## CsVCl6 (F-43m, no. 216)
r²SCAN results
remark: doubtful
directional harmonic mean hole mass ⟨1/m_h*⟩⁻¹: 2.316 m0

## Hg2C2P3N (P21, no. 4)
LDA results
directional harmonic mean hole mass ⟨1/m_h*⟩⁻¹: 0.395 m0

## CsAlC2S6 (R-3, no. 148)
GGA-PBEsol results
directional harmonic mean hole mass ⟨1/m_h*⟩⁻¹: 1.379 m0
polycrystalline shear modulus in the Voigt-Reuss-Hill approximation: 13.16 GPa
E_Hill: 34.25 GPa
single-crystal elastic constant C11: 68.85 GPa
single-crystal elastic constant C12: 13.27 GPa
single-crystal elastic constant C13: 15.25 GPa

## CsTlGeCl5Br (Imm2, no. 44)
rSCAN results
remark: doubtful
directional harmonic mean hole mass ⟨1/m_h*⟩⁻¹: 1.382 m0

## Pt3HgO6 (Cmmm, no. 65)
r²SCAN results
remark: doubtful
directional harmonic mean hole mass ⟨1/m_h*⟩⁻¹: 0.570 m0

## CsAgO2 (C2/c)
AM05 results
remark: doubtful
directional harmonic mean hole mass ⟨1/m_h*⟩⁻¹: 2.864 m0

## RbAlS2 (Ama2, no. 40)
SG4 results
remark: doubtful
directional harmonic mean hole mass ⟨1/m_h*⟩⁻¹: 2.344 m0

## AuCuSc2Te4 (I-42m, no. 121)
v2-sregTM results
directional harmonic mean hole mass ⟨1/m_h*⟩⁻¹: 0.921 m0

## Pb2HfSnO6 (R3)
r²SCAN results
directional harmonic mean hole mass ⟨1/m_h*⟩⁻¹: 0.772 m0

## RbBrF (I4/mmm, no. 139)
r²SCAN results
directional harmonic mean hole mass ⟨1/m_h*⟩⁻¹: 2.158 m0

## HfSiC2 (P63mc, no. 186)
r²SCAN results
directional harmonic mean hole mass ⟨1/m_h*⟩⁻¹: 0.501 m0

## ordered In0.8Ga0.2As0.4P0.6 (R3m, no. 160)
r²SCAN results
directional harmonic mean hole mass ⟨1/m_h*⟩⁻¹: 0.119 m0

## Cs5CuAs2 (R-3m, no. 166)
LDA results
directional harmonic mean hole mass ⟨1/m_h*⟩⁻¹: 0.797 m0
highest zone-center phonon frequency of the computed cell: 276.3 1/cm

## KNaZnS2 (C2/c, no. 15)
r²SCAN results
directional harmonic mean hole mass ⟨1/m_h*⟩⁻¹: 1.156 m0

## NaLaRuH6 (F-43m, no. 216)
GGA-PBEsol results
directional harmonic mean hole mass ⟨1/m_h*⟩⁻¹: 2.771 m0
polycrystalline shear modulus in the Voigt-Reuss-Hill approximation: 35.84 GPa
E_Hill: 90.17 GPa
single-crystal elastic constant C11: 113.6 GPa
single-crystal elastic constant C12: 36.38 GPa

## Fr2AuScBr2Cl4 (I4/mmm, no. 139)
r2SCAN+SOC results
directional harmonic mean hole mass ⟨1/m_h*⟩⁻¹: 1.065 m0

## PbMg3Se2Te2 (Amm2, no. 38)
LDA results
directional harmonic mean hole mass ⟨1/m_h*⟩⁻¹: 0.639 m0

## ScBi2SbSe2Te4 (Pm, no. 6)
r2SCAN+D3(BJ) results
directional harmonic mean hole mass ⟨1/m_h*⟩⁻¹: 1.234 m0
highest zone-center phonon frequency of the computed cell: 225.0 1/cm
energy of mixing ΔE_mix (reference states: ScSb3Se2Te4 and ScBi3Se2Te4, both in space group Pm): 1.994 meV/atom

## CsRb2K3TeS2Se3 (P1, no. 1)
GGA-PBEsol results
directional harmonic mean hole mass ⟨1/m_h*⟩⁻¹: 2.264 m0
polycrystalline shear modulus in the Voigt-Reuss-Hill approximation: 6.91 GPa
E_Hill: 18.08 GPa
highest zone-center phonon frequency of the computed cell: 361.7 1/cm
energy of mixing ΔE_mix (reference states: Rb3K3TeS2Se3 and Cs3K3TeS2Se3, both in space group R3): 1.239 meV/atom
VRH Poisson's ratio: 0.308

## CaCdZnTe2Se (C2, no. 5)
GGA-PBEsol results
directional harmonic mean hole mass ⟨1/m_h*⟩⁻¹: 0.999 m0

## MgAl2Se4 (P-42m, no. 111)
r²SCAN results
remark: doubtful
directional harmonic mean hole mass ⟨1/m_h*⟩⁻¹: 0.891 m0

## Ga2SeI4 (I4/mmm, no. 139)
r²SCAN results
directional harmonic mean hole mass ⟨1/m_h*⟩⁻¹: 0.661 m0

## BaCa2I5Br (Cm, no. 8)
GGA-PBEsol results
remark: doubtful
directional harmonic mean hole mass ⟨1/m_h*⟩⁻¹: 1.362 m0

## LiCaScF6 (P-6, no. 174)
GGA-PBEsol results
remark: doubtful
directional harmonic mean hole mass ⟨1/m_h*⟩⁻¹: 5.448 m0

## BaAl2S2Se2 (Cccm, no. 66)
LDA results
directional harmonic mean hole mass ⟨1/m_h*⟩⁻¹: 0.658 m0

## lithium gallium selenide (LiGaSe2) (I-42d, no. 122)
TASK results
directional harmonic mean hole mass ⟨1/m_h*⟩⁻¹: 0.579 m0

## NaBaSF (P4/nmm, no. 129)
GGA-PBEsol results
directional harmonic mean hole mass ⟨1/m_h*⟩⁻¹: 1.113 m0
polycrystalline shear modulus in the Voigt-Reuss-Hill approximation: 22.50 GPa
E_Hill: 57.51 GPa
single-crystal elastic constant C11: 84.84 GPa
single-crystal elastic constant C12: 18.50 GPa

## B4PAsSb2 (R3m, no. 160)
mBJ results
directional harmonic mean hole mass ⟨1/m_h*⟩⁻¹: 0.257 m0

## Sr3AsP (Pmmn, no. 59)
GGA-PBEsol results
directional harmonic mean hole mass ⟨1/m_h*⟩⁻¹: 0.421 m0

## ordered Cs0.5K0.5CaSb (P4mm, no. 99)
r²SCAN results
remark: doubtful
directional harmonic mean hole mass ⟨1/m_h*⟩⁻¹: 1.115 m0

## Pb2GaNbO6 (I4/m, no. 87)
r²SCAN results
remark: doubtful
directional harmonic mean hole mass ⟨1/m_h*⟩⁻¹: 0.521 m0

## La2ScAlO6 (P-6m2, no. 187)
TASK results
directional harmonic mean hole mass ⟨1/m_h*⟩⁻¹: 1.556 m0